trigonal Cu3VTi2 (No. 156), P = 15 GPa; DFT (PBEsol); a-axis lattice constant 2.539 Å; c 13.10 Å; ρ_calc 7.658 g/cm³; average nearest-neighbor distance 2.522 Å; mean distance between the vanadium site and the 12 closest atoms 2.602 Å
orthorhombic Os4Mn2Ta9 (No. 35); DFT (PBE); a-axis lattice constant 13.86 Å; unit cell dimension b 13.89 Å; c 5.074 Å
Mn4Al3B2 (P4/mmm); DFT (PBE); a-axis lattice constant 8.250 Å; c 2.824 Å
rhombohedral YLa5O9 (No. 146), biaxially strained by +3.6% in the (0001) plane; DFT (PBE); a-axis lattice constant 6.991 Å; c 17.60 Å; ρ_calc 6.203 g/cm³; average nearest-neighbor distance 2.390 Å; minimum first-shell distance around La 2.323 Å; maximum first-shell bond length around lanthanum 2.874 Å
HfS2 (Fd-3m), -2% biaxial strain in the (111) plane; DFT (PBE); a-axis lattice constant 10.27 Å; ρ_calc 5.957 g/cm³; average nearest-neighbor distance 2.541 Å; minimum first-shell distance around S 2.535 Å; maximum first-shell bond length around sulfur 2.551 Å; out-of-plane strain normal to (111) 0.791 %; vs expt.: unstrained HfS2 (hexagonal, P-3m1): density 6.03 g/cm³ (theoretical density)
PdSeO3, sheet; DFT (PBEsol); a-axis lattice constant 3.902 Å; unit cell dimension b 6.446 Å; average nearest-neighbor distance 1.785 Å; vertical distance between the top and bottom atoms 3.951 Å
orthorhombic InPO4 (No. 62); DFT (r2SCAN); a-axis lattice constant 8.926 Å; unit cell dimension b 6.927 Å; c 4.827 Å; ρ_calc 4.669 g/cm³; average nearest-neighbor distance 1.621 Å; vs expt.: InPO4 (orthorhombic, Cmcm): density 4.9 g/cm³ (298 K)
Sr2Pt5Cd5 (P-6m2); DFT (PBE); a-axis lattice constant 5.692 Å; c 9.244 Å; ρ_calc 10.97 g/cm³; average nearest-neighbor distance 2.877 Å
rhombohedral CuScO2; DFT (PBEsol); a-axis lattice constant 3.207 Å; c 16.98 Å; ρ_calc 4.627 g/cm³; average nearest-neighbor distance 1.890 Å; minimum first-shell distance around Cu 1.817 Å; maximum first-shell bond length around copper 1.817 Å; vs expt.: a = 3.22, c = 17.099 Å (delafossite)
CuAu-ordered InCuSe2, [001] axis strained uniaxially by +2%; DFT (PBE); a-axis lattice constant 4.144 Å; c 5.951 Å; ρ_calc 5.465 g/cm³; average nearest-neighbor distance 2.503 Å; minimum first-shell distance around Cu 2.451 Å; maximum first-shell bond length around copper 2.451 Å; vs expt.: unstrained InCuSe2 (I-42d): density 5.75 g/cm³
trigonal In3Au3Co2 (No. 156); rVV10; a-axis lattice constant 3.926 Å; c 12.94 Å; ρ_calc 10.12 g/cm³; average nearest-neighbor distance 2.652 Å; minimum first-shell distance around Au 2.469 Å; maximum first-shell bond length around gold 2.996 Å
orthorhombic Fe3Tm2Ge3 (No. 38); DFT (PBE); a-axis lattice constant 5.173 Å; unit cell dimension b 13.96 Å; c 7.414 Å